Computed values

According to r2SCAN+rVV10, a loss peak (mostly the O-H stretch of OH bonded to La) in the infrared difference spectrum (after less before, reacting groups only, field normal to the surface, 20 cm-1 line width) of the step La-O-H* + HfCl4 → La-O-HfCl3* + HCl (earlier: LaCp3 binds at O-H and loses Cp as CpH, then H2O replaces the grafted group's Cp with OH, releasing CpH (twice)) on α-cristobalite SiO2(101) slab bearing 4.9 single silanols (≡Si-OH) per square nanometer of surface (cell area 1.6 nm²) (remark: not checked against measurements; other bonds also changed, which the equation doesn't show; the product may have lower forms) has an infrared intensity lost (per cell, as that of one line of the same height) of 48 km/mol.